Calculations on Li3GaN2 (Ia-3) with the study of doping limits (r2SCAN, against HSE06's band edges) yield an E_pin(p-type) − E_VBM of 0.47 eV and an E_CBM − E_pin for n-type doping of 1.10 eV.
Calculations on Ca2Ge (Pnma) with the study of doping limits (r2SCAN, against HSE06's band edges) yield an E_pin(p-type) − E_VBM of -0.68 eV and an E_CBM − E_pin for n-type doping of -0.52 eV.
Calculations on orthorhombic Cu₃K₃SeS₂ (Cmcm, #63) with the study of doping limits (r2SCAN+rVV10, against HSE06's band edges) yield an E_pin(p-type) − E_VBM of -1.30 eV and an E_CBM − E_pin for n-type doping of 1.01 eV.
With the study of doping limits (r2SCAN, against HSE06's band edges), we obtain for hexagonal AlBe₂CN (P6₃/mmc, #194) an E_pin(p-type) − E_VBM of 0.40 eV and an E_CBM − E_pin for n-type doping of 1.41 eV.